Calculated properties

Calculations on the potassium nickel sulfide K2Ni3S4 in Fmmm, no. 69 with r2SCAN+rVV10 yield a net magnetic moment of 0.00 μB per atom.
With r2SCAN meta-GGA, we obtain for the potassium bismuth arsenide K3BiAs2 in C2, no. 5 a volume of 35.5 Å³ per atom.
With PBEsol+DMFT at 600 K, we obtain for Rb2FeO3 in Cmcm (double counting: following, kelvin: 600) a magnetic ions' share of the states at the poorer edge of the gap by DMFT, taken as 0 if there is no gap or a wide band sets it of 37 %.
With r2SCAN meta-GGA, we obtain for MgBe4SiP2 in R-3m a density of 2.30 g/cm³, an energy above competing phases of 105 meV/atom and a cohesive energy of 3.80 eV/atom.